DFT results

[rVV10] MoReS2Te2 [P3m1]: energy of formation = -0.27 eV/atom